Simulation summary

According to r2SCAN, TaVN₃ (space group Pnma) has a volume of 9.1 Å³/atom.